r²SCAN+rVV10 run on film of MgSiN2(100) on ZrS2(0001) finished: work of separation = 0.603 J/m², shortest distance across = 1.73 Å, interface dipole = -0.775 eV
r²SCAN+rVV10 run on CdI2 on HfSeS finished: binding energy = 11.2 meV/Å², spacing = 3.56 Å, interface dipole = -0.0735 eV